When MgIn2SiO6 in R-3 (on the lattice of MgY2SiO6) is calculated with MACE-MPA-0 (machine-learned potential), the elastic tensor component C$_{44}$ is 70.24 GPa, the isotropic Poisson ratio (VRH) is 0.266, the longitudinal sound speed in the polycrystalline material is 6.567 km s⁻¹, the polycrystalline transverse sound velocity is 3.709 km s⁻¹ and the Debye temperature Θ$_{D}$ from the average sound velocity is 558.9 K. When Fe$_{5}$Pt$_{3}$ in I4/mmm is calculated with MACE-MPA-0 (machine-learned potential), the elastic tensor component C$_{44}$ is 106.9 GPa, the isotropic Poisson ratio (VRH) is 0.337, the longitudinal sound speed in the polycrystalline material is 4.801 km s⁻¹, the polycrystalline transverse sound velocity is 2.383 km s⁻¹ and the Debye temperature Θ$_{D}$ from the average sound velocity is 333.7 K. When TiCr$_{2}$Ga$_{5}$ in I4/mmm is calculated with PET-OMat-S (machine-learned potential) (remark: not the ground state), the elastic tensor component C$_{44}$ is 59.12 GPa, the isotropic Poisson ratio (VRH) is 0.195, the longitudinal sound speed in the polycrystalline material is 4.503 km s⁻¹, the polycrystalline transverse sound velocity is 2.771 km s⁻¹ and the Debye temperature Θ$_{D}$ from the average sound velocity is 367.9 K. We ran MACE-MPA-0 (machine-learned potential) on Sc$_{2}$Rh$_{4}$PbAl in P4/mmm and found that its elastic tensor component C$_{44}$ is 87.92 GPa, its isotropic Poisson ratio (VRH) is 0.333, its longitudinal sound speed in the polycrystalline material is 5.037 km s⁻¹, its polycrystalline transverse sound velocity is 2.520 km s⁻¹ and its Debye temperature Θ$_{D}$ from the average sound velocity is 332.3 K. We ran EAM (force field) on FeCo2Ni in P4/mmm and found that its elastic tensor component C$_{44}$ is 104.8 GPa, its isotropic Poisson ratio (VRH) is 0.341, its longitudinal sound speed in the polycrystalline material is 5.249 km s⁻¹, its polycrystalline transverse sound velocity is 2.575 km s⁻¹ and its Debye temperature Θ$_{D}$ from the average sound velocity is 384.8 K. We ran PET-MAD-S 1.6 (machine-learned potential) on Sn$_{2}$Cd$_{3}$Se$_{3}$Te$_{2}$ in R-3m and found that its elastic tensor component C$_{44}$ is 24.17 GPa, its isotropic Poisson ratio (VRH) is 0.315, its longitudinal sound speed in the polycrystalline material is 3.530 km s⁻¹, its polycrystalline transverse sound velocity is 1.835 km s⁻¹ and its Debye temperature Θ$_{D}$ from the average sound velocity is 204.3 K. We ran rev-vdW-DF2 on L12 LaPd$_{3}$ and found that its elastic tensor component C$_{44}$ is 54.53 GPa, its isotropic Poisson ratio (VRH) is 0.316, its longitudinal sound speed in the polycrystalline material is 4.242 km s⁻¹, its polycrystalline transverse sound velocity is 2.199 km s⁻¹ and its Debye temperature Θ$_{D}$ from the average sound velocity is 275.3 K. We ran EAM (force field) on Mo3Co3Al2 in R32 and found that its elastic tensor component C$_{44}$ is 58.88 GPa, its isotropic Poisson ratio (VRH) is 0.339, its longitudinal sound speed in the polycrystalline material is 5.326 km s⁻¹, its polycrystalline transverse sound velocity is 2.627 km s⁻¹ and its Debye temperature Θ$_{D}$ from the average sound velocity is 357.6 K. We ran PET-OMAD-S (machine-learned potential) on Ruddlesden-Popper dibarium stannate and found that its elastic tensor component C$_{44}$ is 39.42 GPa, its isotropic Poisson ratio (VRH) is 0.286, its longitudinal sound speed in the polycrystalline material is 5.098 km s⁻¹, its polycrystalline transverse sound velocity is 2.791 km s⁻¹ and its Debye temperature Θ$_{D}$ from the average sound velocity is 365.6 K. We ran SevenNet-0 (machine-learned potential) on CuY2PSe2 in I-4m2 (remark: doubtful: the cell is unstable against strain in DFT) and found that its elastic tensor component C$_{44}$ is 9.43 GPa, its isotropic Poisson ratio (VRH) is 0.412, its longitudinal sound speed in the polycrystalline material is 4.019 km s⁻¹, its polycrystalline transverse sound velocity is 1.552 km s⁻¹ and its Debye temperature Θ$_{D}$ from the average sound velocity is 170.2 K. When VPd$_{6}$In in P4/mmm is calculated with MACE-MPA-0 (machine-learned potential), the elastic tensor component C$_{44}$ is 83.95 GPa, the isotropic Poisson ratio (VRH) is 0.312, the longitudinal sound speed in the polycrystalline material is 4.788 km s⁻¹, the polycrystalline transverse sound velocity is 2.502 km s⁻¹ and the Debye temperature Θ$_{D}$ from the average sound velocity is 332.8 K. When Li$_{2}$PdIn in F-43m is calculated with DFT (PBEsol), the elastic tensor component C$_{44}$ is 43.68 GPa and the isotropic Poisson ratio (VRH) is 0.352.